DFT results

When Li₃Tl₂Br₅ (No. 12) is calculated with r²SCAN shifted to the HSE06 gap+SOC, the refractive index at long wavelengths is 2.00, the electronic permittivity is 4.02, the refractive index at 589 nm is 2.08, the birefringence at long wavelengths is 0.041, the birefringence at 589 nm is 0.049 and the Abbe number is 18.

We ran r²SCAN shifted to the HSE06 gap on Na₂AlF₅ (No. 63) and found that its refractive index at long wavelengths is 1.30, its electronic permittivity is 1.69, its refractive index at 589 nm is 1.30, its birefringence at long wavelengths is 0.001, its birefringence at 589 nm is 0.001 and its Abbe number is 120.

We ran r²SCAN shifted to the HSE06 gap on CaLu₂S₄ (No. 62) and found that its refractive index at long wavelengths is 2.38, its electronic permittivity is 5.67, its refractive index at 589 nm is 2.50, its birefringence at long wavelengths is 0.083, its birefringence at 589 nm is 0.105 and its onset of direct absorption at 1 per μm is 3.29 eV.

We ran r²SCAN+rVV10 shifted to the HSE06 gap on PuH₂Cl₆ (No. 15) and found that its refractive index at long wavelengths is 1.79, its electronic permittivity is 3.21, its refractive index at 589 nm is 1.87, its birefringence at long wavelengths is 0.104, its birefringence at 589 nm is 0.147 and its onset of direct absorption at 1 per μm is 2.48 eV.